- dissociation of adsorbed Si3H8 into SiH3SiHSiH3* and H* on Si-terminated WSi2(112) (tetragonal phase) bearing 4.0 N(CH3)2 per nm², 1.24 nm² of surface per periodic cell: RPBE//rev-vdW-DF2 (remark: it binds differently on the clean surface) ΔE_TS relative to the clean surface (gas-phase reference for both) 1.87 eV
- splitting of surface-bound CH3OH into surface-bound CH2OH and H on the rhodium (211) surface already carrying 1.7 ethylcyclopentadienyl ligands per square nanometer, 1.78 nm² of surface per periodic cell: optB88-vdW//rev-vdW-DF2 (remark: the same calculation in rev-vdW-DF2 missed its lab check on clean surfaces' barriers; the clean surface's cell may differ in width) ΔE_TS relative to the clean surface (gas-phase reference for both) 0.13 eV
- reaction TiCpCl3* → TiCpCl2* + Cl* on Si-terminated C54-TiSi2(111) precovered with 5.1 I per nm², 1.36 nm² of surface per periodic cell: r2SCAN+rVV10//rev-vdW-DF2 (remark: the same calculation in rev-vdW-DF2 missed its lab check on clean surfaces' barriers; it binds differently on the clean surface) ΔE_TS relative to the clean surface (gas-phase reference for both) 0.11 eV
- MoCl3* → MoCl2* + Cl* on Si-terminated Mo3Si(110) with 17.7 Si/nm² preadsorbed, 1.35 nm² of surface per periodic cell: optB88-vdW//rev-vdW-DF2 (remark: the same calculation in rev-vdW-DF2 missed its lab check on clean surfaces' barriers; the surface itself rearranges; the search may have missed a lower arrangement of the layer; the clean surface's value is doubtful) ΔE_TS relative to the clean surface (gas-phase reference for both) 0.35 eV
- the reaction H2O2* → OOH* + H* on Mo(110) precovered with 8.9 Cl per nm², 1.12 nm² cell: r2SCAN+rVV10//rev-vdW-DF2 (remark: the same calculation in rev-vdW-DF2 missed its lab check on clean surfaces' barriers; only an estimate, as no saddle converged; a reactant or product has no intact minimum; the clean surface's value is doubtful) ΔE_TS relative to the clean surface (gas-phase reference for both) 1.54 eV
- dissociation of adsorbed N2O to adsorbed NO and N on Ir(111) with 3.1 preadsorbed acetylacetonate ligands per nm², 1.61 nm² cell, acac: acetylacetonate: optB88-vdW//rev-vdW-DF2 (remark: the same calculation in rev-vdW-DF2 missed its lab check on clean surfaces' barriers; the layer has a lower arrangement that the search missed; the barrier may be far too high, as the path may not begin at the reactant's lowest pose; the search may have missed a lower arrangement of the layer; the clean surface's cell may differ in width) ΔE_TS relative to the clean surface (gas-phase reference for both) 0.31 eV
- the reaction NiCl* → Ni* + Cl* on Si-terminated NiSi2(111) precovered with 15.6 Ni per nm², 1.15 nm² cell: optB88-vdW//rev-vdW-DF2 (remark: the same calculation in rev-vdW-DF2 missed its lab check on clean surfaces' barriers; the saddle has no imaginary mode on a rigid slab; the clean surface was searched harder than the layer) ΔE_TS relative to the clean surface (gas-phase reference for both) 0.13 eV
- Zn(C2H5)2* dissociation into Zn(C2H5)* and C2H5* on Zn-precovered Ru(0001) (15.7 Zn/nm²), 1.02 nm² of surface per periodic cell: optB88-vdW//rev-vdW-DF2 (remark: the same calculation in rev-vdW-DF2 missed its lab check on clean surfaces' barriers; the clean surface's value is doubtful) ΔE_TS relative to the clean surface (gas-phase reference for both) 0.83 eV
- the reaction SiH3Cl* → SiH2Cl* + H* on Si-terminated PtSi(011) (axes b < a < c) precovered with 5.1 F per nm², 1.58 nm² cell: r2SCAN+rVV10//rev-vdW-DF2 (remark: the same calculation in rev-vdW-DF2 missed its lab check on clean surfaces' barriers; it binds differently on the clean surface; the top lies below the separated reactants or products) ΔE_TS relative to the clean surface (gas-phase reference for both) 0.09 eV
- reaction Al(CH3)3* → Al(CH3)2* + CH3* on Al-terminated γ-TiAl(110) precovered with 4.4 N(CH3)2 per nm², 1.37 nm² of surface per periodic cell: RPBE//rev-vdW-DF2 (remark: the saddle has no imaginary mode on a rigid slab; the layer rearranges into a higher form than its reference, and a lower one may exist; it binds differently on the clean surface) ΔE_TS relative to the clean surface (gas-phase reference for both) 2.88 eV
- reaction Si3H8* → SiH3SiH2SiH2* + H* on Si-terminated MnP-type RhSi(011) (axes b < a < c) precovered with 4.4 PF3 per nm², 1.58 nm² of surface per periodic cell: RPBE//rev-vdW-DF2 (remark: the saddle has no imaginary mode on a rigid slab; the clean surface was searched harder than the layer; it binds differently on the clean surface) ΔE_TS relative to the clean surface (gas-phase reference for both) 0.79 eV
- reaction SiF4* → SiF3* + F* on Si-terminated IrSi(011) (axes b < a < c) precovered with 15.3 Si per nm², 1.57 nm² of surface per periodic cell: rev-vdW-DF2 (remark: this method missed its lab check on clean surfaces' barriers; the surface itself rearranges; the layer is metastable; DFT didn't follow the whole path; it binds differently on the clean surface) ΔE_TS relative to the clean surface (gas-phase reference for both) 0.09 eV
- the reaction TaBr* → Ta* + Br* on Al-terminated Al3Ta(110) precovered with 9.3 C per nm², 1.4 nm² cell: rev-vdW-DF2 (remark: this method missed its lab check on clean surfaces' barriers; the layer has a lower arrangement that the search missed; the surface itself rearranges; the search may have missed a lower arrangement of the layer; may include a further rebuilding of the surface) ΔE_TS relative to the clean surface (gas-phase reference for both) -1.94 eV
- reaction Al(N(CH3)2)3* → Al(N(CH3)2)2* + N(CH3)2* on Al-terminated θ-CuAl2(001) precovered with 2.2 Me-amd per nm², 1.83 nm² cell, Me-amd: N,N'-dimethylacetamidinate: rev-vdW-DF2 (remark: this method missed its lab check on clean surfaces' barriers; the layer has a lower arrangement that the search missed; the layer rearranges into a higher form than its reference, and a lower one may exist) ΔE_TS relative to the clean surface (gas-phase reference for both) 1.11 eV
- the reaction NbF5* → NbF4* + F* on Si-terminated NbSi2(10-12) precovered with 6.5 CH3 per nm², 1.53 nm² cell: optB88-vdW//rev-vdW-DF2 (remark: the same calculation in rev-vdW-DF2 missed its lab check on clean surfaces' barriers; the surface itself rearranges; the layer rearranges into a higher form than its reference, and a lower one may exist; may include a further rebuilding of the surface; only an estimate, as no saddle converged; it binds differently on the clean surface) ΔE_TS relative to the clean surface (gas-phase reference for both) 1.13 eV
- surface reaction SiH4* → SiH3* + H* over CoSi(100) (Co/Si termination) at an acac coverage of 2.6 per nm², 1.56 nm² cell, acac: acetylacetonate: optB88-vdW//rev-vdW-DF2 (remark: the same calculation in rev-vdW-DF2 missed its lab check on clean surfaces' barriers; the barrier may be too high, as the path starts above the reactants' lowest state; the clean surface's cell may differ in width; the clean surface's value is doubtful; the top lies below the separated reactants or products) ΔE_TS relative to the clean surface (gas-phase reference for both) 0.51 eV
- reaction Ru(dmbd)(CO)3* → Ru(CO)3* + dmbd* on Al-terminated RuAl(100) precovered with 14.9 Al per nm², 1.61 nm² cell, dmbd: 2,3-dimethylbutadiene: optB88-vdW//rev-vdW-DF2 (remark: the same calculation in rev-vdW-DF2 missed its lab check on clean surfaces' barriers; the barrier may be far too high, as the path may not begin at the reactant's lowest pose; the layer is metastable; only an estimate, as no saddle converged; the clean surface's value is doubtful; further bonds break past the saddle; it binds differently on the clean surface) ΔE_TS relative to the clean surface (gas-phase reference for both) 0.11 eV
- the reaction SiH3CH3* → CH3* + SiH3* on Ru/Si-terminated CsCl-type RuSi(110) precovered with 14.4 Si per nm², 0.97 nm² cell: r2SCAN+rVV10//rev-vdW-DF2 (remark: the same calculation in rev-vdW-DF2 missed its lab check on clean surfaces' barriers; it binds differently on the clean surface) ΔE_TS relative to the clean surface (gas-phase reference for both) 2.22 eV
- reaction CoCp(CO)2* → CoCp(CO)* + CO* on Si-terminated CoSi2(111) precovered with 6.1 I per nm², 1.49 nm² of surface per periodic cell: r2SCAN+rVV10//rev-vdW-DF2 (remark: the same calculation in rev-vdW-DF2 missed its lab check on clean surfaces' barriers; the layer rearranges into a higher form than its reference, and a lower one may exist; the search may have missed a lower arrangement of the layer; it binds differently on the clean surface) ΔE_TS relative to the clean surface (gas-phase reference for both) 0.78 eV
- reaction NiCp(NO)* → Ni(cyclo[CCHCHCHCH])(NO)* + H* on Al/Ni-terminated NiAl(110) precovered with 12.8 Al per nm², 0.94 nm² of surface per periodic cell: rev-vdW-DF2 (remark: this method missed its lab check on clean surfaces' barriers; the surface itself rearranges; the barrier may be too low, as DFT didn't follow the whole path; it binds differently on the clean surface) ΔE_TS relative to the clean surface (gas-phase reference for both) -1.11 eV
- the reaction RhCl(CO)2* → Rh(CO)2* + Cl* on Al/Rh-terminated RhAl(110) precovered with 15.8 Rh per nm², 1.01 nm² cell: r2SCAN+rVV10//rev-vdW-DF2 (remark: the same calculation in rev-vdW-DF2 missed its lab check on clean surfaces' barriers; the clean surface's value is doubtful) ΔE_TS relative to the clean surface (gas-phase reference for both) -0.90 eV
- Ni(CH2CHCH2)2* → Ni(CH2CHCH2)(CH2CHCH)* + H* step on Ni-terminated δ-Ni2Si(100), indexed with b < a < c, at an Cl precoverage of 5.7 nm⁻², 1.05 nm² of surface per periodic cell: RPBE//rev-vdW-DF2 (remark: it binds differently on the clean surface) ΔE_TS relative to the clean surface (gas-phase reference for both) 2.33 eV
- the reaction Ni(CH2CHCH2)(Cp)* → Ni(CH2CHCH)(Cp)* + H* on Ni/Si-terminated NiSi(111) precovered with 2.6 N(CH3)2 per nm², 1.16 nm² cell: RPBE//rev-vdW-DF2 (remark: the layer rearranges into a higher form than its reference, and a lower one may exist; the barrier may be too low, as DFT didn't follow the whole path; it binds differently on the clean surface) ΔE_TS relative to the clean surface (gas-phase reference for both) 1.26 eV